Simulation summary

- wurtzite BeO (space group P63mc), B on Be's site next to B on Be's site, charge -2: r2SCAN meta-GGA (remark: leaves out electrons in basins with no nucleus) Bader charge of Be (one atom 3.5 Å from the defect's centre) 1.72 e, Bader charge of Be (one atom 3.6 Å from the defect's centre) 1.71 e, Bader charge of O (one atom 4.3 Å from the defect's centre) -1.69 e
- Cu (space group Fm-3m), Be migration by the vacancy mechanism, on Cu's site, paired with a vacancy of Cu: r2SCAN meta-GGA Bader charge of Be (in the lowest state) 1.28 e, magnetic moment of Be (in the lowest state) 0 μB, relaxation volume (in the lowest state) -6.7 Å³, shortest Be-Cu distance (in the lowest state) 2.48 Å
- CMo (space group P-6m2, #187), Be_C: r2SCAN meta-GGA Bader charge of Be 1.30 e, magnetic moment of Be 0 μB, relaxation volume 4.1 Å³, shortest Be-Mo distance 2.25 Å, shortest Be-C distance 2.80 Å